Li₄Se₃S [P3m1] by r²SCAN+rVV10 => energy of mixing from LiS and LiSe in the P63/mmc structure 9.099 meV/atom
BiSbSeTe₂ [Pm], nanosheet, 2L by r²SCAN+D3(BJ) (remark: doubtful) => ionization potential 4.9 eV
SiSe2 [C2/c], Br substituting for Se, 1 in 24 by PBE+D3(BJ) => lattice constant a 11.21 Å, lattice constant b 5.783 Å, lattice constant c 5.839 Å, mean distance from the doped site to its 2 nearest neighbours 2.490 Å, change in volume per atom -0.437 %
In₄Ag₃CuS₈ [Pm] by GGA-PBEsol => density 4.958 g/cm³, mean distance to the nearest neighbour 2.395 Å, lattice constant a 6.948 Å, lattice constant b 8.055 Å, lattice constant c 7.019 Å, β of the conventional cell 109.9 °
TiAl₂ [Fm3̄m], (1 1 1)-oriented surface, 17.8 Å thick film by GGA-PBE => work function 4.4 eV
WNbSe₄ [C2/m], nanosheet, 2L by DFT-LDA => density of states within about 0.2 eV of the Fermi level 0.523 states/eV per atom
NaIn [Pm-3m] by LAK => density of states within about 0.4 eV of the Fermi level 0.454 states/eV per atom
HgZnSe2 [P3m1], (11-20) surface, 6.2 Å film by GGA-PBE => electron affinity 3.9 eV